Calculated properties

- Nb₃Mo₃N₄ (No. 99), C_N defect (site 1 of 4), with 12.5% carbon: SCAN density of states within about 0.4 eV of the Fermi level 0.345 states/eV per atom